DFT results

With SevenNet-l3i5 (machine-learned potential), we obtain for strontium magnesium tetrafluoride (I4_1/a) a compression modulus of 59 GPa.
Calculations on Mn4TaNbO9 (P3c1) with PET-OMat-S (machine-learned potential) yield a compression modulus of 139 GPa.
With MS1, we obtain for In2Zn2MgSr (P-3m1) a mean atomic volume of 23.7 Å³/atom.
With PBEsol+SOC, we obtain for UPSe (P4/nmm) a density of electronic states g(E) within roughly 0.2 eV on either side of the Fermi level of 1.548 states/eV per atom, a maximum spin magnetic moment on a single atom of 1.442 Bohr magnetons and a largest magnitude of the atomic orbital moment μL of 1.955 Bohr magnetons. In the lab, UPSe (P4/nmm) shows an ordered moment of 1.4 μB (ZrSiS type, for U).